PBEsol+DMFT run on Pd4CoFe5 (Cmmm, no. 65) finished: largest lasting moment of a d shell in the paramagnet = 2.677 μB, largest instantaneous moment of a d shell = 2.848 μB
HSE run on ScSrBaSbO6 (R3, no. 146) finished: density = 6.009 g/cm³, mean distance to the nearest neighbour = 2.145 Å, lattice constant a = 5.758 Å, lattice constant c = 14.08 Å, mean distance from the Sb site to its 6 nearest neighbours = 1.983 Å
CHGNet 0.3.0 (machine-learned potential) run on BaCoNi3O8 (R-3m) finished: bulk modulus = 71 GPa
GGA-PBEsol run on CuAuLaCa (F-43m, no. 216) finished: volume = 23.5 Å³/atom
GGA-PBEsol run on Sn3Ag6In2Sr4Ge5 (Fmm2, no. 42) finished: energy of formation = -0.37 eV/atom
r²SCAN run on CdMg7S6Se2 (P3m1) finished: energy of formation = -1.50 eV/atom
M05 run on ordered In0.5Ga0.5N (P-3m1, no. 164) finished: onset of strong absorption (10 per μm) = 4.254 eV, reflectance at 589 nm = 20.73 %, refractive index at 589 nm = 2.672, extinction coefficient at 589 nm = 0.000, refractive index at 193 nm = 3.289, extinction coefficient at 193 nm = 1.450
r2SCAN+D3(BJ) run on Ti2ZrHfS4Se4 (C2/m, no. 12), at 4 GPa finished: longest distance from Se to its first shell of neighbours = 2.633 Å, change in volume = -8.519 %
PET-OMat-S (machine-learned potential) run on Hf3W2C5 (R-3m, no. 166) finished: bulk modulus = 274 GPa
MGGAC run on Hf2CSe (P63/mmc), +0.8% biaxial strain in the (0001) plane finished: density of states within about 0.2 eV of the Fermi level = 0.172 states/eV per atom
M06-SX run on Cd4Na2KCsP4 (I4mm, no. 107), on the lattice of CsKNa2Mg4P4 finished: computed smallest direct gap = 0.967 eV
r²SCAN run on PtCoFe2La2B4 (C222, no. 21), +1.5% uniaxial strain along [001], other dimensions held finished: mean distance to the nearest neighbour = 2.212 Å, shortest distance from B to its first shell of neighbours = 1.944 Å, longest distance from B to its first shell of neighbours = 2.124 Å
N12 run on Co2Ag2Ru3 (C2/m, no. 12) finished: net moment = 0.39 μB/atom
GGA-PBEsol run on GaTi2C (R3m, no. 160) finished: volume = 13.4 Å³/atom
HSE run on AgLa5Se8 (I-4, no. 82) finished: computed smallest direct gap = 2.388 eV, hole mass (harmonic mean over directions) = 1.254 m_e
r2SCAN+D3(BJ) run on Pt2HfS2Se4 (Cm, no. 8) finished: computed band gap = 0.79 eV
DFT-LDA run on GaCo6MgC2 (Fm-3m, no. 225), +3% uniaxial strain along [111] finished: computed band gap = 0.00 eV
r2SCAN+rVV10 run on Co5RuW2 (Amm2, no. 38), +3% uniaxial strain along [010], other dimensions held finished: density of states within about 0.2 eV of the Fermi level = 0.888 states/eV per atom
MACE-MPA-0 (machine-learned potential) run on Cu4La2P3 (I-4m2, no. 119), on the lattice of La2Pd4P3 finished: shear modulus (Hill average) = 17.94 GPa, Young's modulus (Hill average) = 49.08 GPa, elastic constant C11 = 111.6 GPa, elastic constant C12 = 35.10 GPa, elastic constant C13 = 30.90 GPa, elastic constant C33 = 144.2 GPa
vdW-DF-cx run on monoclinic CaGe2O5 (remark: doubtful: it includes the strain energy of another functional's geometry) finished: energy of formation = -2.29 eV/atom
rSCAN run on hcp Cu (remark: doubtful: it includes the strain energy of another functional's geometry) finished: energy relative to the fcc structure = 6.81 meV/atom
HSE06+D3 run on monoclinic benzene (C6H6), +3% biaxial strain in the (001) plane finished: longest distance from C to its first shell of neighbours = 1.084 Å, strain normal to the (001) plane = -3.302 %
GGA-PBEsol run on Ni2Co2Fe3Mn3 (P4mm, no. 99), -2.25% biaxial strain in the (001) plane, other dimensions held (remark: doubtful) finished: net moment = 0.65 μB/atom
SevenNet-0 (machine-learned potential) run on SnCdPb6Te8 (P2/m, no. 10) finished: bulk modulus = 37 GPa